We ran PBEsol ΔSCF on HSE06 geometries on a Hf atom (bonded to 5 O at 1.94 to 2.12 Å; 3.2 Å from the defect's centre; 1.4 Å into the amorphous HfO2 from the interface) at an O vacancy with added 2 H (charge +4; 0.3 Å into the amorphous HfO2 from the interface) in a stack of amorphous HfO₂ on an amorphous SiO₂ substrate (remark: atoms' shifts narrowly missed their lab check; one small model of the interface; includes a wider rearrangement of the stack; an unsure alignment; the passivant doesn't stay bonded at the defect; the frozen core made Hf's shifts 21% too large in test molecules) and found that its defect-induced shift in the Hf 4f binding energy of the same atom is 1.32 eV, its initial-state contribution to the Hf 4f core-level shift relative to the same atom without the defect is 1.40 eV and its Hf 4f ΔBE, final-state part (with defect minus without, same atom) is -0.08 eV.
We ran r2SCAN ΔSCF on HSE06 geometries on a Hf atom (bonded to 3 O at 1.90 to 2.29 Å and 2 N at 2.05 to 2.22 Å; 0.5 Å into the amorphous SiO2 from the SiO2/HfO2 interface nearest the channel's lower face) in a stack of HfO2/nitrided SiO2 on Si(001) (remark: atoms' shifts narrowly missed their lab check; one small model of the interface; a final state kept from drawing electrons into an empty level; the frozen core made Hf's shifts 21% too large in test molecules; includes this model's interface dipole) and found that its ΔBE(Hf 4f) vs. the amorphous HfO₂ interior mean is -0.52 eV.
When an O vacancy defect complexed with a Hf substitutional on Al in α-aluminum(III) oxide [R3̄c, #167] (charge -3, atom: Hf with 5 O at 2.10 to 2.35 Å and 3 Al at 2.51 to 2.56 Å, part of the defect) is calculated with PBEsol ΔSCF on r2SCAN geometries (remark: such values missed their lab check, which had only other elements; the frozen core may make Hf's shifts 10 to 20% too large), the Hf 4f BE shift referenced to the hafnium-on-aluminum defect with charge +1 is -5.69 eV.
When a Hf atom (bonded to 6 O at 2.03 to 2.22 Å; 2.1 Å from the defect's centre; 6.4 Å into the orthorhombic Hf0.5Zr0.5O2 from the interface) at an O vacancy (charge 0; 5.9 Å into the orthorhombic Hf0.5Zr0.5O2 from the interface) in a stack of (100)-oriented orthorhombic Hf₀.₅Zr₀.₅O₂ on amorphous SiO₂ is calculated with r2SCAN ΔSCF on HSE06 geometries (remark: atoms' shifts narrowly missed their lab check; one small model of the interface; the alloy is an ordered stand-in; the frozen core made Hf's shifts 21% too large in test molecules), the chemical shift of the Hf 4f line relative to its mean in defect-free orthorhombic Hf₀.₅Zr₀.₅O₂ is -0.61 eV.